First-principles data

Cd2Hg2ZnS5 [Cm], (010) facet, 4.1 Å thick film by DFT (r2SCAN) -> surface energy 0.31 J/m²
Ru2Ni3Al5 [Cmmm], (100) surface, 4.1 Å film by HISS (remark: doubtful: it includes the strain energy of another functional's geometry) -> surface energy 2.41 J/m²
Ge5S2Se2Te [R3m], (11-20) facet, 5.9 Å thick film by DFT (r2SCAN) -> surface energy 0.31 J/m²
YB2C [Pbam], (010) facet, 13.6 Å thick film by MS-PBEl (remark: doubtful: it includes the strain energy of another functional's geometry) -> surface energy 2.58 J/m²
terbium niobate [C2/c], (010) facet, 5.5 Å thick film by MACE-MPA-0 (machine-learned potential) -> surface energy 1.01 J/m²
CaPd2Au4 [I4/mmm], (101) facet, 4.2 Å thick film by PET-MAD-S 1.6 (machine-learned potential) -> surface energy 1.19 J/m²
MgCoGe [P4/nmm], (100) facet, 5.8 Å thick film by DFT (PBEsol) -> surface energy 1.51 J/m²
Rh4InSe8 [F-43m], (001) surface, 10.5 Å film by DFT (LDA) (remark: doubtful: it includes the strain energy of another functional's geometry) -> surface energy 0.55 J/m²